First-principles data

CaAl2S4 [P-42m] | HSE06+BSE | n_BSE(589 nm) 2.209